Computed values

Task: estimate the DFT-r2SCAN result for a Zn atom (bonded to 4 O at 1.90 to 2.14 Å) in amorphous In-Zn-O with In:Zn = 1:2 (non-defective cell, melt-quench realization 5) (remark: such values missed their lab check; a learned potential made the glass).
Answer: ⁶⁷Zn NQCC (C_Q) 25.7 MHz and EFG tensor asymmetry 0.77

Task: estimate the LAK on r2SCAN geometries result for a Zn atom (bonded to 4 O; 3.04 Å from the defect) at an O vacancy with one H 2.2 Å away (charge -1; as H on metal; the missing O was bonded to 2 Ga and 2 Zn; the metals nearest to the vacant site are Ga at 1.4 Å, Ga at 1.6 Å, Zn at 2.1 Å, Zn at 2.6 Å and Zn at 2.7 Å) in amorphous Ga-Zn oxide (Ga:Zn = 1:1) (remark: such values missed their lab check; a learned potential made the glass; metals trap two of the electrons).
Answer: ⁶⁷Zn NQCC (C_Q) 15.3 MHz

Q: What does HSE06 on r2SCAN geometries give for a Zn atom (bonded to 4 O; 3.06 Å from the defect) at an O vacancy (charge +2; the missing O was bonded to 1 In and 3 Zn; nearest metals Zn at 2.4 Å, Zn at 2.5 Å, Zn at 2.7 Å, Zn at 3.1 Å and In at 3.1 Å) in amorphous In-Zn-O with In:Zn = 1:5 (remark: such values missed their lab check; a learned potential made the glass; includes a lasting rearrangement of the glass)?
A: The ⁶⁷Zn NQCC (C_Q) is 25.9 MHz.

Q: What does HSE06 on r2SCAN geometries give for a Zn atom (bonded to 4 O; to 5 O without the defect; 3.90 Å from the defect) at an O vacancy holding one H (charge +1; as H on metal; the missing O was bonded to 1 Ga and 3 Zn; nearest metals Ga at 1.8 Å, Zn at 2.0 Å, Zn at 2.3 Å, Zn at 3.1 Å and Ga at 3.4 Å) in amorphous Ga-Zn-O with Ga:Zn = 1:2 (remark: such values missed their lab check; a learned potential made the glass; includes a lasting rearrangement of the glass)?
A: The ⁶⁷Zn NQCC (C_Q) is -17.5 MHz.

Q: What does HSE06 on r2SCAN geometries give for a Zn atom (bonded to 5 O; 3.33 Å from the defect) at an O vacancy (charge +2; the missing O was bonded to 1 In, 1 Ga and 2 Zn; nearest metals Zn at 2.1 Å, Zn at 2.3 Å, In at 2.4 Å, Ga at 2.4 Å and Zn at 3.3 Å) in amorphous InGaZnO_x (In/Ga/Zn molar ratio 2/1/3) (remark: such values missed their lab check; a learned potential made the glass)?
A: The ⁶⁷Zn NQCC (C_Q) is -19.9 MHz.

Q: What does DFT-r2SCAN give for a Zn atom (bonded to 4 O; 3.94 Å from the defect) at interstitial H (charge +1; as a hydroxyl; nearest metals Zn at 2.4 Å, Zn at 2.4 Å, Zn at 2.6 Å, Ga at 2.8 Å and Zn at 2.8 Å) in amorphous InGaZnO_x (In/Ga/Zn molar ratio 1/3/6) (remark: such values missed their lab check; a learned potential made the glass; includes a lasting rearrangement of the glass)?
A: The ⁶⁷Zn NQCC (C_Q) is -19.3 MHz and the EFG tensor asymmetry is 0.88.